With PBEsol ΔSCF on r2SCAN+rVV10 geometries, we obtain for an S atom (bonded to 2 H, and to Hf of the surface; donating an H bond to O) of intact adsorbed H2S on clean m-HfO2(001) (coverage 0.95 per nm²) (remark: not checked against measurements; the surface is metastable, as it has a lower form; at best metastable, as a reacted form is lower) a core-level S 2p3/2 binding-energy shift (relative to S bonded to 2 H in gaseous H2S) of -0.79 eV.
Calculations on an S atom (bonded to O and 2 Cl) of intact adsorbed SOCl2 on (2×2)-O_hcp/Ru(0001) at θ_O = 0.25 (coverage 0.99 per nm²) with PBEsol ΔSCF on r2SCAN+rVV10 geometries (remark: not checked against measurements; at best metastable, as a reacted form is lower) yield a core-level S 2p3/2 binding-energy shift (relative to S bonded to O and 2 Cl in gaseous SOCl2, after adding the adsorbate-free surface's work function) of -3.28 eV.